Formula; Space group; System; Functional; Seebeck coefficient with 10¹⁹ electrons per cm³ at 600 K, with scattering in proportion to the density of states [μV/K]; Seebeck coefficient with 10¹⁹ holes per cm³ at 600 K, with scattering in proportion to the density of states [μV/K]
Bi4CuSnIr7Te3Se8; R3; temperature: 600, bands: hse06, doping: 19; Boltzmann transport with scattering in proportion to the density of states (r²SCAN's bands fitted to HSE06's, with spin-orbit coupling); -351; 474
Ca6Sn2NH; Fm-3m; temperature: 600, doping: 19; scattering in proportion to the density of states in r²SCAN with spin-orbit coupling; -222; 322
CdZnSb₄; P2₁2₁2₁, no. 19; temperature: 600, bands: hse06, doping: 19; Boltzmann transport with scattering in proportion to the density of states (r²SCAN's bands fitted to HSE06's, with spin-orbit coupling); -216; 297
CsCuHfTe₃; P2₁/m, no. 11; temperature: 600, bands: hse06, doping: 19; Boltzmann transport with scattering in proportion to the density of states (r²SCAN's bands fitted to HSE06's, with spin-orbit coupling); -355; 286
Pb6Bi4SnTe11Se2; P-1; temperature: 600, bands: hse06, doping: 19; Boltzmann transport with scattering in proportion to the density of states (r²SCAN's bands fitted to HSE06's, with spin-orbit coupling); -218; 179
Zn₁₃Sb₁₀; C2, no. 5; temperature: 600, bands: hse06, doping: 19; Boltzmann transport with scattering in proportion to the density of states (r²SCAN's bands fitted to HSE06's, with spin-orbit coupling); -270; 246
CuAu₃Ga₂Al₂Te₈; P4̄, no. 81; temperature: 600, bands: hse06, doping: 19; Boltzmann transport with scattering in proportion to the density of states (r²SCAN's bands fitted to HSE06's, with spin-orbit coupling); -50; 249
ZnSb2; P21/c; temperature: 600, bands: hse06, doping: 19; Boltzmann transport with scattering in proportion to the density of states (r²SCAN's bands fitted to HSE06's, with spin-orbit coupling); -192; 278